{"formula": "(110)-oriented tetragonal V3PdCu surface", "sg": "I4mm", "case": "8.5 Å film", "xc": "GGA-PBEsol", "density of states within about 0.2 eV of the Fermi energy [states/eV per atom]": 1.033}
{"formula": "(110)-oriented tetragonal V4Fe5Al surface", "sg": "P4/mmm", "case": "4.0 Å film", "xc": "r²SCAN", "remark": "doubtful", "magnetic moment per atom [μB per atom]": 0.33}